Calculated properties

an individual Ru atom on the (111) surface of Pd was studied in r²SCAN+rVV10 (remark: this method missed its lab check on barriers; the slab's magnetism may be an artefact), where its surface migration energy by the hopping mechanism, easiest direction equals 0.112 eV.
The reaction Si-O + HCl → Si-Cl + H-O of one molecule with one Si-O bond in amorphous-phase SiO2 (single site chosen for a low-energy product: bond length 1.63 Å, Si under attack with 4 O neighbors, departing O with 2 Si neighbors and a bond angle of 143°) was studied in r²SCAN+rVV10 (remark: barely checked against measurements; a learned potential made the glass; probably about 0.2 eV too low, to judge by coupled cluster on molecules), where its reaction barrier measured from the free molecule and the empty glass equals 0.91 eV and its reaction barrier measured from the molecule's most stable state beside the bond equals 1.38 eV.
Within PBEsol, perovskite SrTiO3 with 1 Ga for Ti and 1 Ta for Ti in 8 formula units (lowest arrangement found, stress-free, space group R3, pseudocubic axes a ≤ b ≤ c, single domain at 0 K and fixed strain) (remark: the same calculation in r2SCAN+rVV10 missed its lab check; functionals disagree on whether it's polar; seems to include a switch that may be irreversible; the cell is polar, so this may be a frozen ferroelectric's response; omits the quantum motion that keeps real SrTiO3 non-polar) is found to have a c-axis relative permittivity between −1 and +1 MV/cm of 182, an induced polarization P_ind at E = 1 MV/cm (along c, stiffer polarity) of 7.93 μC cm⁻², a volumetric energy density stored at a c-axis bias of 1 MV/cm of the stiffer polarity of 3.44 J/cm³, an induced polarization P_ind at E = 1 MV/cm (along c, softer polarity) of 24.19 μC cm⁻² and a U_stored (E = 1 MV/cm, E ∥ c, softer polarity) of 3.52 J/cm³.
The reaction Si3H8(g) → Si3H7* + H* (dissociative adsorption) at the two atoms of one dimer (bare Si and bare Si) on otherwise hydrogen-terminated Si(001)-2×1 surface (computational cell spanning 2.36 nm^2) was studied in HSE06-D3(BJ)//r²SCAN+rVV10 with a ωB97M-V cluster correction (remark: r2SCAN+rVV10 missed its lab check on barriers), where its energy barrier relative to the adsorbed reactants equals 0.19 eV, its ΔE‡ relative to separated reactants equals -0.57 eV, its barrier ΔE‡ to the back reaction equals 2.21 eV and its overall barrier height, max(E_j − E_i) over all states i and later states j equals 0.19 eV.